DFT results

Ti7TaN8 in Fm-3m, neutral Ta vacancy, Ta-rich conditions by DFT-r2SCAN -> E_f (unrelaxed) 2.31 eV, variation of the total magnetic moment 0.0 μB
Ti3SnC in Cmcm, neutral Ti vacancy, Wyckoff site 8f, x = 0, y = 0.38, z = 0.04, Ti-rich chemical potential by DFT-r2SCAN -> E_f (unrelaxed) 3.89 eV, variation of the total magnetic moment 0.0 μB
CaAl9ZrO15(BO3) in P6_3/m, neutral B vacancy, B-rich conditions by DFT-r2SCAN -> E_f (unrelaxed) 11.41 eV, variation of the total magnetic moment 1 μB
Ca3Bi2Te6 in R-3m, neutral Te vacancy, 6c position, (x, y, z) = (0, 0, 0.19), tellurium-rich environment by r2SCAN+rVV10 -> E_f (unrelaxed) 2.28 eV, variation of the total magnetic moment 0.0 μB
Zr4PSe5 in C2/m, neutral P vacancy, P-rich conditions by DFT-r2SCAN -> E_f (unrelaxed) 4.70 eV, variation of the total magnetic moment 0.0 μB
Zr5Te6 in P-3m1, neutral Te vacancy, 6i, frac. coords. 0.11 0.89 0.29, μ_Te at the Te-rich limit by r2SCAN+rVV10 -> E_f (unrelaxed) 4.09 eV, variation of the total magnetic moment 0.0 μB
Cs3BP2 in C2/c, neutral B vacancy, B-rich conditions by r2SCAN+rVV10 -> E_f (unrelaxed) 3.51 eV, variation of the total magnetic moment 1 μB
Sr2Cu(HSeO3)2(SeO3)2 in P-1, neutral Se vacancy, site 2i at 0.2 0.55 0.78, Se-rich by DFT-r2SCAN -> E_f (unrelaxed) 8.85 eV, variation of the total magnetic moment 0.0 μB